DFT results

Within transition-state theory on rev-vdW-DF2//r²SCAN+rVV10 (no better than guessing on published processes), the initial uptake of MoCl5 after the inhibitor 3-hexyne (100 Pa; a full layer wherever it stays) on bare Mo(110) versus AlN(0001), with NH2 on three in four of the top Al atoms and NH3 on the rest (p_precursor = 10 Pa) (remark: this method missed its lab check on sticking probabilities; first steps on ideal surfaces, not a film's selectivity; the limits are for a further step that takes 1 s or no time; this approach missed its lab check on selectivity; uptake on AlN may be too low; uptake on Mo(110) is rough) is found to have a lower bound on the orders of magnitude by which uptake is faster on Mo(110) than on AlN at 250 °C of 1.7, a lower bound on the orders of magnitude by which uptake is faster on Mo(110) than on AlN at 400 °C of -1.7, a lower bound on the orders of magnitude by which uptake is faster on Mo(110) than on AlN at 550 °C of -3.8, an upper bound of log_10(r_Mo(110)/r_AlN), r = uptake rate, at 250 °C of 4.5, an upper bound of log_10(r_Mo(110)/r_AlN), r = uptake rate, at 400 °C of 3.9 and an upper bound of log_10(r_Mo(110)/r_AlN), r = uptake rate, at 550 °C of 3.3.